| formula | functional | remark | result |
|---|---|---|---|
| silicon–germanium containing 10% germanium and 10^17.1 gallium atoms/cm³, grown at 450 °C in a hydrogen ambient of 10^−4 bar | VASP (PBEsol with hybrid band edges) | - | log10 of the holes per cm³ 17.07; acceptor level 0.0396 eV; supersaturation -0.258 eV |
| WS2, doped with 10^20.55 cm⁻³ Ta, grown at 1100 °C with anion share 0.7 | VASP (PBEsol with hybrid band edges) | - | log10 of the holes per cm³ 20.55; acceptor level 0.203 eV; supersaturation -0.0140 eV |
| AlAs + 20% InAs (dopants: Cd 10^19.15/cm³ and Te 10^18.7/cm³, growth conditions: 900 °C and anion share 0.73) | VASP (PBEsol with hybrid band edges) | - | log10 of the holes per cm³ 18.03; log10 of the solubility per cm³ 19.01; supersaturation 0.0738 eV |
| silicon–germanium containing 35% germanium and 10^20.2 aluminum atoms/cm³, annealed at 300 °C following growth at 600 °C in a hydrogen ambient of 10^−1 bar | VASP (PBEsol with hybrid band edges) | - | log10 of the holes per cm³ 20.12; supersaturation 0.535 eV |
| aluminum-doped 4H-SiC with a doping concentration of 10^20.15 cm⁻³, annealed at 1400 °C after growth at 1400 °C, an anion share of 1 and a hydrogen pressure of 10^−1 bar | VASP (PBEsol with hybrid band edges) | hydrogen from H2 or its compound with the anion, whichever gives it the lower chemical potential | log10 of the holes per cm³ 17.05; log10 of the compensating charge per cm³ 18.74; supersaturation 0.594 eV |
| AlSb grown at 700 °C (anion share 0.75) with Zn at a doping level of 10^19.85 cm⁻³ | HSE (33% exact exchange) defect energies in mass action | - | log10 of the holes per cm³ 19.85; log10 of the solubility per cm³ 20.01; supersaturation -0.0684 eV |
| 10^18.5 cm⁻³ Al-doped silicon grown at a temperature of 1200 °C | Our DFT code (r²SCAN) | - | log10 of the holes per cm³ 18.46; acceptor level 0.0334 eV; log10 of the solubility per cm³ 19.92 |
| GaSe, doped with 10^17.2 cm⁻³ N, grown at 900 °C with anion share 0.7 | VASP (PBEsol with hybrid band edges) | - | log10 of the holes per cm³ 11.58; log10 of the compensating charge per cm³ 17.18; log10 of the solubility per cm³ 15.16; supersaturation 0.522 eV |